| Compound | Symmetry | System | Theory | Remark | Result |
|---|---|---|---|---|---|
| monoclinic HfO2 | - | F-Lu pair (F_O–Lu_Hf), O site type: 3 × Hf at mean 2.08 Å, spin polarization 1 μB at q = +1 and 0 μB at q = 0 | HISS + one-dimensional multiphonon theory with HSE06 coupling | the host also self-traps holes; from an extrapolated curve; near or past the s-wave limit, so it only shows fast capture; such values missed their lab check badly, and real capture can be far faster | hole-capture cross section of the 0 charge state at room temperature, direct multiphonon process 8.9e-15 cm² |
| monoclinic ZrO2 | P2_1/c | substitutional Cu impurity at the Zr site, total magnetic moment 1 μB for q = -2 and 0 μB for q = -3 | HISS + one-dimensional multiphonon theory with HSE06 coupling | such values missed their lab check badly, and real capture can be far faster | electron-capture cross section of the -2 charge state at room temperature, direct multiphonon process 1.2e-19 cm² |
| θ-Al2O3 | C2/m | substitutional Hf impurity at the Al site, Al site type: 6 × O at mean 1.93 Å, spin polarization 1 μB at q = 0 and 0 μB at q = -1 | DD-r2SCAN + one-dimensional multiphonon theory with HSE06 coupling | such values missed their lab check badly, and real capture can be far faster | electron-capture cross section of the 0 charge state at room temperature, direct multiphonon process 7.7e-14 cm² |
| zinc blende SiC | - | substitutional Pt impurity at the Si site, total magnetic moment 0 μB for q = +2 and 1 μB for q = +1 | HISS + one-dimensional multiphonon theory with HSE06 coupling | the same atoms are lower as another defect; the carrier changes its orbital on the way; such values missed their lab check badly, and real capture can be far faster | hole-capture cross section of the +1 charge state at room temperature, direct multiphonon process 1.6e-19 cm² |
| w-AlN | - | N self-interstitial, total magnetic moment 1 μB for q = 0 and 0 μB for q = -1 | HISS + one-dimensional multiphonon theory with HSE06 coupling | other routes probably dominate; such values missed their lab check badly, and real capture can be far faster | hole-capture cross section of the -1 charge state at room temperature, direct multiphonon process 2e-21 cm² |
| α-GaN | - | Ge-Mn pair (Ge_Ga–Mn_Ga), total magnetic moment 4 μB for q = +1 and 5 μB for q = 0 | HISS + one-dimensional multiphonon theory with HSE06 coupling | such values missed their lab check badly, and real capture can be far faster | hole-capture cross section of the 0 charge state at room temperature, direct multiphonon process 3.1e-17 cm² |
| zinc blende SiGe | F-43m | vacancy-H pair (Va_Si–H_i), chemically ordered alloy, total spin moment of 1 μ_B in the 0 charge state and 2 μ_B in the -1 charge state | HSE06 + one-dimensional multiphonon theory | the spin is unsure; other routes probably dominate; such values missed their lab check badly, and real capture can be far faster | electron-capture cross section of the 0 charge state at room temperature, direct multiphonon process 7.5e-22 cm²; electron-capture cross section of the 0 charge state at 450 K, direct multiphonon process 7.1e-20 cm²; electron capture coefficient Cn at room temperature by direct multiphonon capture, initial charge state 0 1.5e-14 cm³/s; apparent activation energy for thermally activated electron capture, from σn(T) near 300 K, capture at charge 0 0.33 eV |
| wurtzite ZnO | P63mc | Mo on Zn's site, net spin 0 μB at charge +4 and 1 μB at charge +3 | r2SCAN + one-dimensional multiphonon theory with HSE06 coupling | an unsure charge correction; one charge would lose its carrier to a band; from an extrapolated curve; other routes probably dominate; such values missed their lab check badly, and real capture can be far faster | electron-capture cross section of the +4 charge state at room temperature, direct multiphonon process 6.8e-18 cm² |